First-principles data

GGA-PBEsol predicts that CsCl-type MgPd has a heat of formation of -0.71 eV per atom.

GGA-PBEsol gives gallium phosphate(100) [I-4] (9.9 Å film) a ⟨dNN⟩ of 1.588 angstrom, a geometric slab thickness excluding atomic radii of 9.192 angstrom and a shortest interatomic distance d_min of 1.461 angstrom.

r²SCAN gives YSc5N6(100) [C2/m] (20.6 Å film) an ionisation energy of 3.97 eV.

MACE-MPA-0 (machine-learned potential) predicts that a neutral scandium vacancy (V_Sc) in L12 ScPt3 (32-atom cell, Pt-rich) has an E_f of 0.62 eV.

MACE-MPA-0 (machine-learned potential) predicts that 3C-SiC [F-43m] has a Voigt–Reuss–Hill shear modulus of 159.0 GPa, an E_VRH of 383.5 GPa, an enthalpy of mixing ΔH_mix with respect to pure Fd-3m silicon and Fd-3m carbon of -277.9 meV atom⁻¹, a Poisson's ratio (Voigt–Reuss–Hill average) of 0.206, an isotropic aggregate VP of 11.66 km s⁻¹ and a polycrystalline shear wave velocity of 7.099 km s⁻¹. When SiC (F-43m) is measured, the shear modulus is 168.3 GPa (β, cubic), the Young's modulus is 390 GPa (β, zincblende, approximate), the Poisson's ratio is 0.17 (3C, 298 K, isotropic aggregate average from single-crystal elastic constants) and the longitudinal speed of sound is 11.2 km/s (cubic). When SiC (phase not stated) is measured, the transverse speed of sound is 7600 m/s, or 7.6 km/s (ceramic, 1.8% porosity).

revTPSS gives rhombohedral bismuth triiodide an electron effective mass of 0.56 m0.

r2SCAN+D3(BJ) predicts that a two-dimensional structure of Ga2TeSe [P-3m1] (1 layer) has a directionally averaged hole effective mass (harmonic mean) of 0.203 m0.

PET-OMat-S (machine-learned potential) predicts that Ta3Nb2WC6 [P-62m] has a mean atomic volume of 11.5 Å³/atom.

LDA predicts that a tin-on-antimony substitution (Sn_Sb) (site 1 of 2) in Ga3AsSb2 [P3m1] (under +3% of biaxial strain in the (0001) plane ({111} on the underlying cubic axes), 1 in 8) has an energy of substitution of 0.62 eV.

GGA-PBE gives Zn substituting for In in InGa2N3 [P63mc] (1 in 6) a calculated largest energy gap near the Fermi level of 0.632 eV and a calculated energy gap between occupied and unoccupied states of 0.000 eV.

PBE+rVV10L gives a (110) film of Co (about 8 Å thick) a calculated Eg of 0.00 eV.

GGA-PBEsol predicts that TaRe2(110) [I4/mmm] (4.5 Å film) has a ⟨dNN⟩ of 2.532 angstrom, a geometric slab thickness excluding atomic radii of 2.245 angstrom and a shortest interatomic distance d_min of 2.475 angstrom.

r²SCAN gives SiGe5N8 [Pm] a heat of formation of -0.34 eV per atom.

GGA-PBE predicts that Hf3TiC2N2(110) [P4mm] (6.8 Å film) has a vacuum work function of 3.05 eV.

HSE06@PBE predicts that a neutral germanium self-interstitial (Ge_i) in germanium nitride [I-43d] (28-atom cell) has a calculated largest energy gap near the Fermi level of 1.800 eV and a calculated energy gap between occupied and unoccupied states of 1.800 eV.

PET-OMat-S (machine-learned potential) predicts that a gallium-on-aluminum substitution (Ga_Al) (site 3 of 5) in AgAl4 [P-6m2] (1 in 32) has an energy of substitution of 0.05 eV.

WC predicts that PbCd4S5(010) [C2/m] (3.9 Å film) has an ionisation energy of 5.39 eV.

HSE06@PBE gives MgZn5O6 [Cm] a calculated largest energy gap near the Fermi level of 2.834 eV and a calculated energy gap between occupied and unoccupied states of 2.834 eV.

optB88-vdW gives an arsenic-on-selenium substitution (As_Se) (next to 1 Sn and 2 Ti) in TiSnSe4 [P2/m] (1 in 16) a density of states N(E) averaged over approximately EF ± 0.4 eV of 0.330 states/eV per atom.

MACE-MPA-0 (machine-learned potential) predicts that MgZnBiSbN4 [I-4m2] has a compression modulus of 140 GPa.

optB88-vdW gives Ba2Te3 [I4_1md] (remark: doubtful: the gap is so narrow that the bands may be crossed or inverted) a calculated min. direct gap of 0.138 eV.

PBE0@PBE predicts that a two-dimensional structure of 2H-lead iodide (1 layer) has a calculated Eg of 3.97 eV. Experimentally, bulk PbI2 (hexagonal, P-3m1) has a band gap of 2.32 eV (298 K).

GGA-PBE gives Cd substituting for Ag in LaAgPbSb [P4/nmm] (1 in 8) an energy of substitution of -0.16 eV.

PET-OMat-S (machine-learned potential) gives PbSi3GeC5 [R3m] a heat of formation of 0.36 eV per atom.